AlN₂SSc₄ (space group P6̄m2)
functional: r2SCAN meta-GGA
Sc 3d PDOS per atom integrated over occupied states: 1.6
band center ε_3d − E_F of occupied Sc states: -2.82 eV
Al 3p PDOS per atom integrated over occupied states: 2.4
band center ε_3p − E_F of occupied Al states: -1.88 eV
N 2p PDOS per atom integrated over occupied states: 4.2
band center ε_2p − E_F of occupied N states: -4.11 eV

CoGeSm (space group Pnma)
functional: r2SCAN meta-GGA
Sm 5d PDOS per atom integrated over occupied states: 2.4
band center ε_5d − E_F of occupied Sm states: -2.32 eV
Co 3d PDOS per atom integrated over occupied states: 7.8
band center ε_3d − E_F of occupied Co states: -2.03 eV
Ge 4s PDOS per atom integrated over occupied states: 1.4
band center ε_4s − E_F of occupied Ge states: -8.89 eV

CuI₆MnNa₂ (space group R3)
functional: r²SCAN+U+rVV10
Cu 3d PDOS per atom integrated over occupied states: 9.7
band center ε_3d − E_F of occupied Cu states: -1.48 eV
Mn 3d PDOS per atom integrated over occupied states: 5.3
band center ε_3d − E_F of occupied Mn states: -4.02 eV
I 5p PDOS per atom integrated over occupied states: 5.5
band center ε_5p − E_F of occupied I states: -1.74 eV

C₁₅H₁₀BrClO₂S (space group P1̄)
functional: r²SCAN+rVV10
C 2p PDOS per atom integrated over occupied states: 2.7
occupied C 2p band center relative to the valence band maximum: -4.82 eV
H 1s PDOS per atom integrated over occupied states: 0.7
occupied H 1s band center relative to the valence band maximum: -5.66 eV
O 2p PDOS per atom integrated over occupied states: 4.5
occupied O 2p band center relative to the valence band maximum: -3.96 eV

Cu₃Ni₄Si (space group I4/mmm)
functional: r2SCAN meta-GGA
Ni 3d PDOS per atom integrated over occupied states: 8.9
band center ε_3d − E_F of occupied Ni states: -1.86 eV
Cu 3d PDOS per atom integrated over occupied states: 9.7
band center ε_3d − E_F of occupied Cu states: -3.02 eV
Si 3p PDOS per atom integrated over occupied states: 3.1
band center ε_3p − E_F of occupied Si states: -5.04 eV

Au₁₄PtZn (space group Amm2)
functional: r2SCAN meta-GGA
Pt 5d PDOS per atom integrated over occupied states: 9.2
band center ε_5d − E_F of occupied Pt states: -2.56 eV
Au 5d PDOS per atom integrated over occupied states: 9.8
band center ε_5d − E_F of occupied Au states: -4.29 eV
Zn 3d PDOS per atom integrated over occupied states: 10
band center ε_3d − E_F of occupied Zn states: -7.50 eV

Cs₂Ge₂I₇Tl (space group C2/m)
functional: r²SCAN+rVV10
Cs 5p PDOS per atom integrated over occupied states: 6.0
occupied Cs 5p band center relative to the valence band maximum: -8.54 eV
Tl 6s PDOS per atom integrated over occupied states: 2.0
occupied Tl 6s band center relative to the valence band maximum: -5.49 eV
Tl 6p PDOS per atom integrated over occupied states: 0.7
Ge 4s PDOS per atom integrated over occupied states: 1.9

In₅Mn (space group I4/mcm)
functional: r2SCAN meta-GGA
Mn 3d PDOS per atom integrated over occupied states: 5.6
band center ε_3d − E_F of occupied Mn states: -3.09 eV
In 5s PDOS per atom integrated over occupied states: 1.2
band center ε_5s − E_F of occupied In states: -5.12 eV
In 5p PDOS per atom integrated over occupied states: 1.9
band center ε_5p − E_F of occupied In states: -3.38 eV

C₃Ga₃Mn₄Sc₂ (space group C2/c)
functional: r2SCAN meta-GGA
Ga 4p PDOS per atom integrated over occupied states: 2.5
band center ε_4p − E_F of occupied Ga states: -3.76 eV
C 2p PDOS per atom integrated over occupied states: 3.4
band center ε_2p − E_F of occupied C states: -4.35 eV

ordered CsBr₀.₂₅Cl₀.₇₅ (space group Cmmm)
functional: r²SCAN+rVV10
Cs 5p PDOS per atom integrated over occupied states: 6.0
occupied Cs 5p band center relative to the valence band maximum: -6.06 eV
Br 4p PDOS per atom integrated over occupied states: 5.8
occupied Br 4p band center relative to the valence band maximum: -0.14 eV
Cl 3p PDOS per atom integrated over occupied states: 5.8
occupied Cl 3p band center relative to the valence band maximum: -0.49 eV

AuNb₂Ti (space group P4mm)
functional: r2SCAN meta-GGA
Ti 3d PDOS per atom integrated over occupied states: 2.8
band center ε_3d − E_F of occupied Ti states: -1.43 eV
Nb 4d PDOS per atom integrated over occupied states: 4.4
band center ε_4d − E_F of occupied Nb states: -1.77 eV
Au 5d PDOS per atom integrated over occupied states: 9.5
band center ε_5d − E_F of occupied Au states: -5.35 eV

BeCsI₄In (space group P2₁/m)
functional: r²SCAN+rVV10
Cs 5p PDOS per atom integrated over occupied states: 6.0
occupied Cs 5p band center relative to the valence band maximum: -8.14 eV
In 5s PDOS per atom integrated over occupied states: 2.0
occupied In 5s band center relative to the valence band maximum: -2.66 eV
In 5p PDOS per atom integrated over occupied states: 0.9
I 5p PDOS per atom integrated over occupied states: 5.3